At the r2SCAN with HSE06 band edges level, an O interstitial (O(i)) in Cu2MoO4 (space group Fddd, no. 70) (remark: further charges may be stable) shows a transition level ε(2-/1-) measured from the VBM of 1.68 eV and a transition level ε(2-/1-) measured down from the CBM of 0.86 eV.
At the r2SCAN meta-GGA level, a (1 0 0)-oriented surface of KBi2CuS4 (space group Cmc21, no. 36) (terminated by KBi2CuS4 over KBi2CuS4) shows a direction-averaged surface stress (tensile positive) of 0.0 N/m.
According to PBE0, the Ta-vacancy pair (Ta(Zr)–V(Zr)) in monoclinic zirconia (space group P21/c, no. 14) (remark: the host may rearrange around Ta_Zr–v_Zr(0); the host may rearrange around v_Zr(-1); v_Zr can rearrange into a lower defect) has a pair binding energy (Ta(Zr)^{•} + V(Zr)′ -> (Ta(Zr)-V(Zr))^{×}, positive means attraction) of 0.46 eV.
At the r2SCAN meta-GGA level, a (1 1 0)-oriented surface of YVO2(SeO3)2 (space group Aem2, no. 39) (terminated by O over O and O) shows a change in distance of the outermost O atoms from the slab midplane on relaxation of -0.33 Å.
According to r2SCAN+U, a (0 1 1)-oriented surface of alpha-manganese sulfate (terminated by 2 O over 2 O and S, from the bulk band edges) has an EA of 2.60 eV.
According to r2SCAN meta-GGA, the (101) surface of Ti2VIn (space group P4/mmm) (ending in Ti over In) has a WF of 3.73 eV.
At the r2SCAN meta-GGA level, a (0 1 0)-oriented surface of Y2IrGe2 (space group C2/m, no. 12) (terminated by Y2IrGe2 over Y2IrGe2) shows a surface energy of 1.68 J/m².
According to r2SCAN with HSE06 band edges, fergusonite lutetium niobate (space group C2/c, no. 15) (remark: only lower bounds) has a p-type Fermi-level pinning energy relative to the valence band maximum of 1.34 eV.
According to r2SCAN+U, a (0 0 1)-oriented surface of BaW2O6 (space group C2/m, no. 12) (terminated by half a plane of Ba over 3 O) has a magnetization integrated within the sphere around each topmost W atom of 0.43 μ_B.
At the HSE06 hybrid DFT level, the (20-1) surface of jeppeite (K2Ti6O13) (space group C2/m) (ending in K (out of KO) over O, O (out of KO) and Ti, from the bulk band edges) shows an ionization potential of 5.94 eV.
According to r2SCAN meta-GGA, a neutral O vacancy in hexagonal YGaO3 (space group P63cm) (site 4b at 1/3 2/3 0.26, O-rich) has an unrelaxed E_form of 5.38 eV and a change in net magnetisation of 0.0 μ_B.
At the r2SCAN meta-GGA level, a (0 0 1)-oriented surface of FePd2 (space group I4/mmm, no. 139) (terminated by Pd over Fe) shows a WF of 4.59 eV.